Calculations on an Al dopant on a Pt site (site 1 of 5) in Pt$_{12}$InSn$_{3}$ [P4/mmm, no. 123] (site fraction 1/24) with DFT-r2SCAN yield a density of states N(E) averaged over approximately E$_{F}$ ± 0.4 eV of 0.267 states/eV per atom.
Calculations on a LaRhBN(001) slab [P4/nmm, no. 129] (film thickness 22.4 Å) with DFT-HSE06 yield a work function φ of 1.75 eV.
With DFT-PBEsol, we obtain for Al substituting for Pd (11-fold site) in Pd2Si [P-62m] (2.78% Al) a density of states N(E) averaged over approximately E$_{F}$ ± 0.4 eV of 0.161 states/eV per atom.
With DFT-PBEsol, we obtain for CsRb$_{4}$Br$_{5}$ [Immm, no. 71] an E$_{f}$ of -1.87 eV/atom.
Calculations on Cs$_{2}$CuNbS$_{4}$ [Fddd, no. 70] with DFT-HSE06 yield an average volume per atom of 31.9 Å³ per atom.
With r2SCAN+rVV10, we obtain for a Ca$_{2}$CdSb$_{2}$(010) slab [Pnma, no. 62] (film thickness 9.2 Å) an IP of 4.26 eV.
With DFT-r2SCAN, we obtain for a Ge dopant on a Si site in ZrCo$_{3}$Si$_{2}$ [P6/mmm, no. 191] (site fraction 1/12) a substitutional energy of 1.00 eV.
With PET-MAD-S 1.6 (machine-learned potential), we obtain for a Cu$_{8}$P(100) slab [I4/mmm, no. 139] (film thickness 7.6 Å) a γ$_{surf}$ of 1.60 J/m2.
With HSE12s, we obtain for IrCu$_{7}$ [Fm$\bar{3}$m, no. 225] a density of states N(E) averaged over approximately E$_{F}$ ± 0.4 eV of 0.291 states/eV per atom.
Calculations on Cd$_{2}$Hg$_{4}$S$_{3}$Se$_{3}$ [Cm, no. 8] with DFT-r2SCAN yield an E$_{f}$ of -0.39 eV/atom.
Calculations on a Ge dopant on a P site in langasite-type Pb$_{3}$Mn$_{3}$P$_{2}$TeO$_{14}$ (site fraction 1/4) with PBEsol+DMFT (remark: not the ground state) yield a largest screened d-shell local moment in the paramagnetic phase of 4.843 μB and a largest instantaneous d-shell moment m$_{inst}$ of 4.859 μB.
With DFT (LDA), we obtain for a MnFe$_{3}$Ni(11$\bar{2}$0) slab [R3m, no. 160] (film thickness 6.1 Å) (remark: doubtful) a density of states N(E) averaged over approximately E$_{F}$ ± 0.2 eV of 1.411 states/eV per atom, a spin polarization near the Fermi level of -17.04 % and a maximum local spin moment of 3.171 μB.
With vdW-DF-cx, we obtain for a CuInSn(101) slab [P4$_{2}$/mmc, no. 131] (film thickness 10.9 Å) a calculated energy gap of 0.00 eV.
Calculations on the (001) surface of ReTe2 [Pa-3] (9.8 Å film) with PET-OMat-S (machine-learned potential) yield a γ$_{surf}$ of 0.44 J/m2.
Calculations on a N dopant on an O site (next to 1 Hf, 2 La and 1 Sr) in SrLa$_{2}$HfO$_{6}$ [R3, no. 146] (site fraction 1/18) with DFT-HSE06 yield a lattice parameter along the a axis of 6.005 Å, a cell parameter along the c axis of 15.36 Å, a mean distance between the dopant and its 4 nearest neighbours of 2.408 Å and a change in average atomic volume of 0.538 %.
With DFT-r2SCAN, we obtain for Ga substituting for Cr in AlB2-type CrB2 [P6/mmm] (1 in 8) a lattice parameter along the a axis of 2.981 Å, a cell parameter along the c axis of 3.119 Å, a mean distance between the dopant and its 12 nearest neighbours of 2.350 Å and a change in average atomic volume of 2.169 %.